Calculated properties

[r²SCAN with spin–orbit coupling] La3Tl5 [No. 63], r2SCAN structure, axes b < a < c: ballistic conductance per unit area across the (001) plane = 0.178 ×10¹⁵ S/m², ballistic conductance per unit area across the (100) plane = 0.198 ×10¹⁵ S/m², ballistic conductance per unit area across the (010) plane = 0.183 ×10¹⁵ S/m², ballistic conductance per unit area across the (110) plane = 0.193 ×10¹⁵ S/m², ballistic conductance per unit area across the (101) plane = 0.189 ×10¹⁵ S/m², ballistic conductance per unit area across the (011) plane = 0.196 ×10¹⁵ S/m²
[r²SCAN with spin–orbit coupling] Ta3Ru5B2 [No. 127], r2SCAN structure: ballistic conductance per unit area across the (001) plane = 0.342 ×10¹⁵ S/m², ballistic conductance per unit area across the (100) plane = 0.0516 ×10¹⁵ S/m², ballistic conductance per unit area across the (110) plane = 0.0572 ×10¹⁵ S/m², ballistic conductance per unit area across the (101) plane = 0.326 ×10¹⁵ S/m², ballistic conductance per unit area across the (111) plane = 0.312 ×10¹⁵ S/m²